amorphous Ga-Zn oxide (Ga:Zn = 1:5), O atom (bonded to 1 Ga and 3 Zn; 3.72 Å from the defect) at interstitial H (charge -1; as a hydroxyl; nearest metals Zn at 2.5 Å, Zn at 2.5 Å, Zn at 3.3 Å, Zn at 3.4 Å and Zn at 3.6 Å) | HSE06 on r²SCAN geometries (remark: such values missed their lab check; a learned potential made the glass; it may ionize in a larger cell; metals trap two of the electrons, and in HSE06 such forms are almost never as stable as charge +1) | C_Q(¹⁷O): 2.18 MHz
amorphous indium gallium zinc oxide with an atomic ratio of In:Ga:Zn = 4:1:1, O atom (bonded to 1 In, 1 Ga and 1 Zn; to 2 In, 1 Ga and 1 Zn without the defect; 2.61 Å from the defect) at an O vacancy (charge +2; the missing O was bonded to 4 In; nearest metals In at 2.2 Å, In at 2.4 Å, In at 2.5 Å, In at 2.7 Å and In at 3.6 Å) | HSE06 on r²SCAN geometries (remark: such values missed their lab check; a learned potential made the glass) | C_Q(¹⁷O): 3.05 MHz
amorphous indium gallium zinc oxide with an atomic ratio of In:Ga:Zn = 1:2:1, O atom (bonded to 1 In, 2 Ga and 1 Zn; to 2 In, 1 Ga and 1 Zn without the defect; 2.36 Å from the defect) at an O vacancy with one H 3.9 Å away (charge -1; as H on metal; the missing O was bonded to 1 In and 2 Ga; the metals nearest to the vacant site are In at 1.4 Å, Ga at 1.7 Å, Zn at 2.2 Å, Ga at 2.8 Å and Zn at 3.6 Å) | r2SCAN (remark: such values missed their lab check; a learned potential made the glass; metals trap two of the electrons, and in HSE06 such forms are almost never as stable as charge +1; the sign means little, as η is near 1) | C_Q(¹⁷O): -4.28 MHz | quadrupolar asymmetry parameter ηQ: 0.98
amorphous In-Ga-Zn oxide (In:Ga:Zn = 3:1:1), O atom (bonded to 1 In, 1 Ga and 1 Zn; 2.67 Å from the defect) at an O vacancy (charge +2; the missing O was bonded to 2 In and 2 Zn; nearest metals In at 2.0 Å, In at 2.2 Å, Zn at 2.6 Å, Zn at 2.9 Å and Zn at 3.1 Å) | HSE06 on r²SCAN geometries (remark: such values missed their lab check; a learned potential made the glass; includes a lasting rearrangement of the glass) | C_Q(¹⁷O): 6.06 MHz
amorphous oxide of In and Zn in the atomic ratio 1:2, O atom (bonded to 2 In and 2 Zn; 3.27 Å from the defect) at interstitial H (charge -1; as H on metal; nearest metals Zn at 1.8 Å, In at 2.0 Å, In at 2.1 Å, Zn at 2.9 Å and Zn at 2.9 Å) | r2SCAN (remark: such values missed their lab check; a learned potential made the glass; usually not the lowest form at this charge; includes a lasting rearrangement of the glass) | C_Q(¹⁷O): 1.68 MHz | quadrupolar asymmetry parameter ηQ: 0.23
amorphous indium gallium zinc oxide with an atomic ratio of In:Ga:Zn = 1:1:2, O atom (bonded to 2 In, 1 Ga and 1 Zn; 3.11 Å from the defect) at an O vacancy (charge 0; the missing O was bonded to 1 In, 1 Ga and 2 Zn; nearest metals Zn at 1.8 Å, In at 1.9 Å, Zn at 1.9 Å, Ga at 2.5 Å and Zn at 3.4 Å) | HSE06 on r²SCAN geometries (remark: such values missed their lab check; a learned potential made the glass) | C_Q(¹⁷O): -2.25 MHz
amorphous oxide of Ga and Zn in the atomic ratio 1:1, O atom (bonded to 1 Ga and 3 Zn; 2.56 Å from the defect) at interstitial H (charge -1; as H on metal; nearest metals Zn at 1.7 Å, Zn at 1.8 Å, Zn at 2.3 Å, Zn at 2.4 Å and Zn at 2.7 Å) | r2SCAN (remark: such values missed their lab check; a learned potential made the glass; usually not the lowest form at this charge; includes a lasting rearrangement of the glass) | C_Q(¹⁷O): 3.38 MHz | quadrupolar asymmetry parameter ηQ: 0.47
amorphous oxide of Ga and Zn in the atomic ratio 1:2, O atom (bonded to 4 Zn; 2.94 Å from the defect) at an O vacancy holding one H (charge +1; as H on metal; the missing O was bonded to 1 Ga and 3 Zn; nearest metals Zn at 1.7 Å, Zn at 2.3 Å, Zn at 2.5 Å, Zn at 2.6 Å and Ga at 3.3 Å) | r2SCAN (remark: such values missed their lab check; a learned potential made the glass; includes a lasting rearrangement of the glass; the sign means little, as η is near 1) | C_Q(¹⁷O): 1.50 MHz | quadrupolar asymmetry parameter ηQ: 0.91
amorphous oxide of In and Zn in the atomic ratio 2:1, O atom (bonded to 3 In; to 3 In and 1 Zn without the defect; 2.55 Å from the defect) at an O vacancy (charge 0; the missing O was bonded to 4 In; nearest metals In at 2.0 Å, In at 2.0 Å, In at 2.5 Å, In at 2.6 Å and In at 3.3 Å) | HSE06 on r²SCAN geometries (remark: such values missed their lab check; a learned potential made the glass; it may ionize in a larger cell; includes a lasting rearrangement of the glass) | C_Q(¹⁷O): 4.77 MHz
glassy In2O3, O atom (bonded to 4 In; 3.85 Å from the defect) at interstitial H (charge +1; as a hydroxyl; nearest metals In at 2.5 Å, In at 2.6 Å, In at 2.7 Å, In at 2.8 Å and In at 3.0 Å) | r2SCAN (remark: such values missed their lab check; a learned potential made the glass; the sign means little, as η is near 1) | C_Q(¹⁷O): -1.58 MHz | quadrupolar asymmetry parameter ηQ: 0.98
amorphous In-Ga-Zn oxide (In:Ga:Zn = 5:1:6), O atom (bonded to 2 Ga and 1 Zn; 2.02 Å from the defect) at interstitial H (charge +1; as a hydroxyl; nearest metals In at 2.6 Å, Zn at 2.7 Å, In at 2.8 Å, In at 2.8 Å and Ga at 2.9 Å) | LAK on r²SCAN geometries (remark: such values missed their lab check; a learned potential made the glass) | C_Q(¹⁷O): 4.17 MHz
amorphous oxide of In and Ga in the atomic ratio 3:1, O atom (bonded to 3 In and 1 Ga at 2.05 to 2.16 Å), defect-free, melt-quenched sample 6 | LAK on r²SCAN geometries (remark: such values missed their lab check; a learned potential made the glass) | C_Q(¹⁷O): -1.75 MHz
amorphous oxide of In and Ga in the atomic ratio 1:1, O atom (bonded to 2 In and 1 Ga at 1.82 to 2.29 Å), defect-free, melt-quenched sample 8 | r²SCAN with semicore states (remark: such values missed their lab check; a learned potential made the glass) | C_Q(¹⁷O): 4.52 MHz
amorphous oxide of In and Zn in the atomic ratio 1:5, O atom (bonded to 4 Zn; 3.79 Å from the defect) at an O vacancy holding two H (charge 0; as two H on metals; the missing O was bonded to 2 In and 2 Zn; nearest metals Zn at 2.1 Å, Zn at 2.1 Å, In at 2.2 Å, In at 2.8 Å and Zn at 3.2 Å) | HSE06 on r²SCAN geometries (remark: such values missed their lab check; a learned potential made the glass) | C_Q(¹⁷O): -1.78 MHz
amorphous In-Ga-Zn oxide (In:Ga:Zn = 2:1:3), O atom (bonded to 2 In and 2 Zn; 3.08 Å from the defect) at interstitial H (charge -1; as H on metal; nearest metals In at 1.9 Å, In at 2.0 Å, In at 3.0 Å, Zn at 3.5 Å and Zn at 3.6 Å) | r2SCAN (remark: such values missed their lab check; a learned potential made the glass; usually not the lowest form at this charge; includes a lasting rearrangement of the glass) | C_Q(¹⁷O): 2.85 MHz | quadrupolar asymmetry parameter ηQ: 0.34
amorphous indium gallium zinc oxide with an atomic ratio of In:Ga:Zn = 1:4:1, O atom (neighbours Ga at 1.80 Å (which has 4 O), Zn at 1.89 Å (4 O), Zn at 1.95 Å (3 O); 2.41 Å from the defect) at an O vacancy holding one H (charge +1; as H on metal; the missing O was bonded to 1 In, 1 Ga and 1 Zn; nearest metals Ga at 2.1 Å, Zn at 2.1 Å, In at 2.7 Å, Ga at 2.7 Å and Zn at 3.1 Å) | LAK on r²SCAN geometries (remark: such values missed their lab check; a learned potential made the glass; the sign means little, as η is near 1) | C_Q(¹⁷O): 3.87 MHz | quadrupolar asymmetry parameter ηQ: 0.93